DFT results

Formula, Space group, Method, Remark, Heat of formation [eV per atom]
AlB3SbAs3, Cm, PET-OMat-S (machine-learned potential), -, 0.18
CaTiCu2Ge, I-4m2, DFT-LDA, -, -0.27
Li2In2SeS3, C2, optB88-vdW, doubtful: it includes the strain energy of another functional's geometry, -1.04
HgCu, P-6m2, r2SCAN meta-GGA, -, 0.26
HfNbPtS6, P3m1, r2SCAN+rVV10, -, -1.20
Y3CuAl3Sn2, P-62m, MS2, -, -0.62
Rh2PdAl, P4/mmm, r2SCAN meta-GGA, -, -0.48
Ca3PtAl3Sn2, P-62m, PET-OMAD-S (machine-learned potential), -, -0.69
CuZnCl3, Cmc21, r2SCAN+D3(BJ), -, -1.02
ordered Cs1.5Li1.5P, R-3m, PBEsol+D3, -, -0.56
Ta2TiN3, P-62c, HSE06 hybrid DFT, doubtful: it includes the strain energy of another functional's geometry, -1.42
Mg2S3O, P21, r2SCAN+D3(BJ)-ATM, -, -1.34
In2Ga2Se3Te, R3m, SevenNet-l3i5+D3(BJ) (machine-learned potential), -, -0.45
2H-tantalum ditelluride, -, DFT-LDA, doubtful: it includes the strain energy of another functional's geometry, -0.30
Si5GeP8, Cc, r2SCAN meta-GGA, -, -0.01
Ti3PdAg2, P4/mmm, DFT-LDA, doubtful: it includes the strain energy of another functional's geometry, -0.14
Ba2La2Ag2SeS5, Cm, r2SCAN+D4, doubtful: it includes the strain energy of another functional's geometry, -1.94
Cs2K2ZnSb2, R-3m, r2SCAN meta-GGA, -, -0.57
Ti2PdNi3Al2, P-4m2, DFT (PBEsol), -, -0.65
Cu2CdSnSTe3, Cm, HSE06 hybrid DFT, -, -0.38
Au2ZnSiTe4, I-4, MS0, -, -0.15
Cu2MnSnSSe3, Cm, r2SCAN meta-GGA, -, -0.53
KTl2InF4, Pm, PET-MAD-S 1.6 (machine-learned potential), -, -2.15
Y2Sc2As3S, Cmmm, r2SCAN meta-GGA, -, -1.83